Simulation summary

bixbyite yttrium oxide, Al$_{Y}$–Ca$_{Y}$ complex, charge 0, spin 1/2, on the Y site with 6 O at a mean 2.28 Å and the Y site with 6 O at a mean 2.28 Å, about C1 symmetry, nucleus: O with 1 Al at 1.88 Å and 3 Y at 2.40 to 2.59 Å, 2.72 Å from the atom with the most spin
functional: r2SCAN on HSE06 geometries
remark: a lower, rearranged state exists; in a test radical the isotropic part was over 25% off the all-electron value
¹⁷O isotropic hyperfine coupling constant: -19.3 MHz
anisotropic part b of the ¹⁷O hyperfine interaction (A∥ = a$_{iso}$ + 2b): -20.6 MHz